First-principles data

Q: What does DFT-HSE06 give for Al2Hf6N (111) (Fm-3m) (film 5.0 angstroms in thickness)?
A: The calculated bandgap energy is 0.00 eV.